Calculated properties

PdAu9Ag2 (space group P4/mmm) / r²SCAN / density of electronic states g(E) within roughly 0.4 eV on either side of the Fermi level: 0.276 states/eV per atom
CSi7 (space group C2/m) / r²SCAN / lattice parameter a: 8.483 Å / cell length b: 4.786 Å / lattice constant c: 8.278 Å / density: 2.337 g/cc / mean nearest-neighbor separation: 2.160 Å / β (conventional cell): 118.1 deg
ZrAgSn2 (space group P4/mmm) / r²SCAN / lattice parameter a: 4.578 Å / lattice constant c: 4.088 Å / density: 8.462 g/cc / mean nearest-neighbor separation: 3.069 Å / mean Sn–neighbor distance (12 nearest neighbors): 3.125 Å
FeN4 (space group P-1) / PBEsol+SOC / computed band gap: 0.00 eV
Au4ZnGe (space group Fddd), neutral antisite Ge on the Zn sublattice, supercell size: 36 atoms, reference: pure elements / PBEsol / formation energy: 0.42 eV
SrCaZn2Si2 (space group P-3m1), neutral antisite Ca on the Zn sublattice, supercell size: 24 atoms / HSE12s (remark: doubtful: the average over energy may be far from the value at the Fermi level itself, and can even change the other way) / density of electronic states g(E) within roughly 0.4 eV on either side of the Fermi level: 0.195 states/eV per atom
Cs3BAs2 (space group C2/c) / PBEsol / average volume per atom: 37.6 Å³ per atom
InAlGaSe3 (space group Cm) / LDA (remark: doubtful: it includes the strain energy of another functional's geometry) / mixing energy relative to InGa2Se3 and InAl2Se3 in the C2/m structure: -3.676 meV/atom
Mg4Ag4Bi3Sb (space group I4mm) / r²SCAN / density: 7.603 g/cc / mean nearest-neighbor separation: 2.958 Å / lattice parameter a: 6.353 Å / lattice constant c: 13.82 Å / mean Bi–neighbor distance (9 nearest neighbors): 3.084 Å / mean Sb–neighbor distance (9 nearest neighbors): 3.048 Å
Ca2ZnNAs (space group P4/mmm) / LDA / density of electronic states g(E) within roughly 0.4 eV on either side of the Fermi level: 0.116 states/eV per atom
(100)-oriented Ni2AuZn surface (space group I-4m2), 3.7 Å thick film / BLYP (remark: doubtful: it includes the strain energy of another functional's geometry) / γ_surf: 1.04 J/m2
NbTe4 (space group C2/c), Lu substitutional on Nb, 1 of 6 replaced / r²SCAN / computed highest occupied to lowest unoccupied eigenvalue gap: 0.000 eV
InGa3PAs3 (space group P3m1), Te substitutional on P, 1 of 4 replaced / HSE06 / computed width of the largest electronic gap close to EF: 0.621 eV / computed highest occupied to lowest unoccupied eigenvalue gap: 0.000 eV
MgPtAl5 (space group P4/mmm), neutral Al vacancy (12-fold site), supercell size: 28 atoms / HISS / density of electronic states g(E) within roughly 0.4 eV on either side of the Fermi level: 0.296 states/eV per atom
LaRh2B2N (space group I4/mmm) / SG4 / density of electronic states g(E) within roughly 0.4 eV on either side of the Fermi level: 0.181 states/eV per atom
Sr3NiAu (space group C2/m) / PBEsol / bulk elastic modulus: 18 GPa
Mg2SiO4 (space group P-3m1) / HSE06 / bulk elastic modulus: 123 GPa [observed: Mg2SiO4 (forsterite, Pnma): bulk modulus 125 GPa (300 K)]
RhCo3Ni2 (space group Pm) / SOGGA / total magnetic moment per atom: 1.21 μB per atom
(110)-oriented ZrRuRhGa surface (space group F-43m), 11.0 Å thick film / r²SCAN / density of electronic states g(E) within roughly 0.2 eV on either side of the Fermi level: 0.462 states/eV per atom
(110)-oriented YbAu2 surface (space group I4/mmm), 5.2 Å thick film / r²SCAN / work function φ: 3.30 eV
Pd3Cu2 (space group P4/mmm) / PBEsol / ΔHf: -0.08 eV per atom
(110)-oriented zircon ScVO4 surface, 4.8 Å thick film / vdW-DF3-opt2 / IP: 8.01 eV
(001)-oriented CoAl12 surface (space group Im-3), 3.7 Å thick film / HSE06 (remark: doubtful: it includes the strain energy of another functional's geometry) / γ_surf: 1.11 J/m2
SrCaAu2Sn2 (space group P-3m1), Ba substitutional on Sr, 1 of 6 replaced / MACE-MPA-0 (machine-learned potential) / substitutional energy: 0.01 eV
Ca2MgZn3 (space group P63/mmc) / LDA / density of electronic states g(E) within roughly 0.4 eV on either side of the Fermi level: 0.550 states/eV per atom
Nb2Rh2InSb (space group I-42d) / r²SCAN / computed lowest direct bandgap: 0.476 eV
Na16Ba6N (space group Im-3m), neutral Na vacancy (8-fold site), supercell size: 46 atoms / PBEsol / density of electronic states g(E) within roughly 0.4 eV on either side of the Fermi level: 0.827 states/eV per atom
BaFeRhAs2 (space group I-4m2), (100) surface, 4.0 Å film / HSE06 (remark: doubtful) / density of electronic states g(E) within roughly 0.2 eV on either side of the Fermi level: 0.168 states/eV per atom / spin polarization near the Fermi level: -7.09 %
Y6TaNbO14 (space group C2/m), neutral Nb self-interstitial, supercell size: 44 atoms / TASK / net spin magnetisation per cell: 1 μ_B / maximum local spin moment: 0.719 μ_B
CaCuAuSiSe4 (space group C2) / HSE06 (remark: doubtful: the k-points may have missed a band edge, or a crossing of bands) / computed band gap: 0.93 eV
ullmannite-type IrBiSe / HSE06 / ΔHf: -0.43 eV per atom
chalcopyrite AgAlS2 (space group I-42d), Bi substitutional on S, 1 of 16 replaced / LDA / net spin magnetisation per cell: 1 μ_B / maximum local spin moment: 0.567 μ_B